Simulation summary

Na₃TeF (R3̄m, no. 166), As_Te, sublattice concentration 1/7 | SevenNet-0+D3(BJ) (machine-learned potential) | substitution energy 1.74 eV
LaRh4Sn6 (I-42m), Pb substituting for Sn (site 1 of 2), 1 in 18 | rev-vdW-DF2 (remark: doubtful: it includes the strain energy of another functional's geometry) | substitution energy 0.66 eV
La₃InO₆ (Cmc2₁, no. 36), Cd_In, sublattice concentration 1/4 | DFT (r2SCAN) | substitution energy 2.82 eV
GeBi₂Te₄ (R3̄m, no. 166), Re_Bi, sublattice concentration 1/8 | hybrid DFT (HSE06) (remark: doubtful: it includes the strain energy of another functional's geometry) | substitution energy 2.18 eV
K₄Ru₂OCl₁₀ (potassium μ-oxo-bis(pentachlororuthenate(IV))) (I4/mmm, no. 139), Te_Cl (1-fold site), sublattice concentration 1/20 | DFT-PBEsol (remark: doubtful: it relaxed to a cell whose proportions differ from the given one's by over 8%) | substitution energy 2.63 eV
antiperovskite Sc₃InN (Pm3̄m, no. 221), Ge_In, sublattice concentration 1/7 | hybrid DFT (HSE06) (remark: doubtful: it includes the strain energy of another functional's geometry) | substitution energy -0.03 eV
ordered SrHf₀.₅Ti₀.₅O₃ (C2/m, no. 12), vanadium on the Ti site, sublattice concentration 1/4 | r2SCAN+rVV10 | substitution energy 2.34 eV
TaNbCo (Fmmm, no. 69), Zn_Co, sublattice concentration 1/12 | DFT (r2SCAN) | substitution energy 0.78 eV